Simulation summary

At the revPBE level, Mg2SnSiN4 (I-4) (+1.5% biaxial strain in the (100) plane) shows a calculated minimum direct energy gap of 2.206 eV.